Calculated properties

According to B3LYP, Ga3AlP2Sb2 [Cmm2] has a bulk modulus B0 of 59 GPa.